Simulation summary

1. rutile magnesium difluoride (P4_2/mnm), -1.5% [100] uniaxial strain: GGA-PBEsol lowest zone-center optical phonon frequency (negative if imaginary) 81.70 1/cm, direction-averaged optical dielectric constant 2.000 [expt.: unstrained MgF2 (rutile, P42/mnm): electronic permittivity 1.9]
2. monoclinic Al2CuTi3 (P2/m): EAM (force field) lowest zone-center optical phonon frequency (negative if imaginary) 66.36 1/cm
3. rhombohedral InAuTe2 (R-3m): GGA-PBEsol lowest zone-center optical phonon frequency (negative if imaginary) 51.51 1/cm
4. orthorhombic SnTiCa2O6 (Pmm2): MACE-MPA-0 (machine-learned potential) lowest zone-center optical phonon frequency (negative if imaginary) 55.00 1/cm
5. orthorhombic SnSiO4 (Cmmm), in the SnGeO4 lattice: MACE-MPA-0 (machine-learned potential) lowest zone-center optical phonon frequency (negative if imaginary) 148.3 1/cm
6. wurtzite InP (P63mc): GGA-PBEsol lowest zone-center optical phonon frequency (negative if imaginary) 52.09 1/cm
7. trigonal Ga5InP6 (P3m1): PET-OMat-S (machine-learned potential) lowest zone-center optical phonon frequency (negative if imaginary) 42.31 1/cm
8. rhombohedral Ti2ZnCuO6 (R3): MACE-MPA-0 (machine-learned potential) lowest zone-center optical phonon frequency (negative if imaginary) 105.4 1/cm